Calculated properties

Compound, Space group, System, Method, Result
Pd9VSb2, P4/mmm, -, r²SCAN + SOC, "orbital moments (spins along c, V) -0.004 μB; orbital moments (spins along a, V) 0.009 μB"
Pr3Os, Pnma, 189Os Mössbauer spectrum, r2SCAN, quadrupole coupling (Os) 9.75 mm/s; field gradient Vzz (Os) 13.7 ×10²¹ V/m²; field gradient's asymmetry (Os) 0.69
GaMn3Ti4, P4/mmm, -, r2SCAN, energy above hull 7 meV/atom
NiPt2F8, C2/m, -, r²SCAN+U shifted to the HSE06 gap, Abbe number 6.0